Within r2SCAN, the Ni impurity in a Σ7 [$\bar{1}$11](321) symmetric tilt boundary of BCC W (segregant areal density 1.06 nm^-2) (remark: this method missed its lab check) is found to have a segregation energy from its most stable site in bulk W (negative if bound) (most stable site) of -1.43 eV.